{"formula": "GaIn3Mg4Ba2", "sg": "P-4m2", "case": "V_Mg^{×} center (site 2 of 3), 30-atom supercell", "xc": "HISS", "remark": "doubtful: the average over energy may be far from the value at the Fermi level itself, and can even change the other way", "density of states within about 0.4 eV of the Fermi energy [states/eV per atom]": 0.450}
{"formula": "Mg2MnPd3", "sg": "P-3m1", "case": "(10-10) surface, 11.4 Å film", "xc": "HSE06", "remark": "not the ground state; doubtful: the result may have an error that comes from the set-up or the analysis", "maximum atom-resolved spin moment [Bohr magnetons]": 4.535}
{"formula": "Bi3SbSe4Cl4", "sg": "Cm", "xc": "r2SCAN+D3(BJ)", "effective mass of electrons [m0]": 0.34}
{"formula": "Cu2Si", "sg": "P-62m", "xc": "PET-MAD-S 1.6 (machine-learned potential)", "remark": "without LO-TO splitting", "maximum zone-center phonon frequency (no LO-TO splitting) [1/cm]": 335}